First-principles data

Calculations on Sb-121 Moessbauer spectrometry of CaRhSb (Pnma, #62) with DFT (r2SCAN) yield an isomer shift (IS) at the Sb site relative to InSb of 1.81 mm/s, a Sb quadrupole coupling constant of -4.70 mm/s, a V<sub>zz</sub>(Sb) of 10.7 ×10²¹ V/m² and a (V<sub>xx</sub> − V<sub>yy</sub>)/V<sub>zz</sub> at the Sb site of 0.09.

With r2SCAN+rVV10, we obtain for La<sub>3</sub>Rh<sub>3</sub>Bi<sub>4</sub> (I-43d, #220) a V<sub>zz</sub>(La) of 7.12 ×10²¹ V/m², a (V<sub>xx</sub> − V<sub>yy</sub>)/V<sub>zz</sub> at the La site of 0.00, a magnitude of C<sub>Q</sub>(La) of 35.5 MHz, a highest-frequency La NQR line of 7.60 MHz, a V<sub>zz</sub>(Rh) of -2.97 ×10²¹ V/m² and a (V<sub>xx</sub> − V<sub>yy</sub>)/V<sub>zz</sub> at the Rh site of 0.00.

Calculations on Cs<sub>3</sub>Rb<sub>2</sub>(O<sub>2</sub>)<sub>4</sub> (C2/m, #12) with r2SCAN+rVV10 yield a mean atomic volume of 23.5 Å³/atom.

Calculations on Tb3In5S12 (P21/m) with DFT (r2SCAN) yield a terbium 5d occupation number per atom of 1.8, an indium 5s occupation number per atom of 0.9, an In 5s-band center vs. VBM (occupied states) of -6.11 eV, an indium 5p occupation number per atom of 1.5, a sulfur 3p occupation number per atom of 4.7 and a S 3p-band center vs. VBM (occupied states) of -2.14 eV.

With r2SCAN+U shifted to the HSE06 gap, we obtain for Rb2MnV2O7 (P42/mnm) a long-wavelength limit of the optical refractive index n<sub>∞</sub> of 1.81, an ion-clamped dielectric constant of 3.26, an index of refraction at 589 nm of 1.85, a birefringence in the long-wavelength limit of 0.005, a birefringence value (Δn) at λ = 589 nm of 0.021 and an Abbe number (ν<sub>d</sub>) of 22.

Calculations on K<sub>2</sub>Na<sub>3</sub>GaBr<sub>6</sub> (C2/m, #12) with r2SCAN+rVV10 yield an effective electron mass in the b direction of 0.51 m0, an electron m* (∥ c) of 1.1 m0 and an electron effective mass m* parallel to the reciprocal axis a* of 19 m0.

With DFT (r2SCAN), we obtain for CaMgIn (P-62m, #189) (remark: metallic, and in good metals electrons carry most of the heat) a bulk modulus divided by modulus of rigidity of 1.31, a longitudinal sound velocity of 4.61 km/s, a speed of sound (transverse waves) of 2.84 km/s, an average speed of sound of 3.13 km/s, a Debye temp. of 311 K and a minimum lattice thermal conductivity of 0.64 W m-1 K-1.

Calculations on Sc5Ni4Zn (P4/mmm) with DFT (r2SCAN) yield a mean atomic volume of 16.2 Å³/atom.

With DFT (r2SCAN), we obtain for Co8RuSe8 (Fm-3m) a mean atomic volume of 16.7 Å³/atom.

With r2SCAN+rVV10, we obtain for CsLiSnAs<sub>2</sub> (C2/m, #12) a mean atomic volume of 30.4 Å³/atom.

Calculations on TiCoGe (P-62m) with DFT (r2SCAN) yield a compression modulus of 168 GPa.

Calculations on Rh<sub>3</sub>Ge<sub>2</sub> (Cmcm, #63) with DFT (r2SCAN) yield an imaginary part of the dielectric constant due to interband transitions at 3 eV of 15 and an imaginary part of the dielectric constant due to interband transitions at 5 eV of 8.7.

Calculations on La<sub>2</sub>Ir<sub>4</sub>CuGa<sub>3</sub> (P-4m2, #115) with DFT (r2SCAN) yield a La-5d N(E<sub>F</sub>) per eV per La atom of 0.41, a La-4f N(E<sub>F</sub>) per eV per La atom of 0.057, an Ir-5d N(E<sub>F</sub>) per eV per Ir atom of 0.34, a Cu-3d N(E<sub>F</sub>) per eV per Cu atom of 0.10, a Ga-4s N(E<sub>F</sub>) per eV per Ga atom of 0.056 and a Ga-4p N(E<sub>F</sub>) per eV per Ga atom of 0.37.

Calculations on Ca<sub>5</sub>MgTe<sub>6</sub> (C2/m, #12) with DFT (r2SCAN) yield a r2SCAN-calculated gap in the absence of spin-orbit effects of 2.01 eV.

Calculations on Ta<sub>4</sub>Mo<sub>3</sub>Mn (P4/mmm, #123) with DFT (r2SCAN) yield a free-carrier plasma energy without interband screening of 6.55 eV, a minimum unscreened plasma energy over polarizations of 5.56 eV, a lowest-energy plasmon of 15.20 eV, a percentage of solar radiation absorbed by an opaque slab of 36 %, a VLT (10 nm film) of 21 % and a spectral extent of optical hyperbolicity of 0.00 eV.

With DFT (r2SCAN), we obtain for Ca<sub>3</sub>Ga<sub>3</sub>SbSi<sub>2</sub>O<sub>14</sub> (P321, #150) a calculated E<sub>g</sub> of 4.42 eV.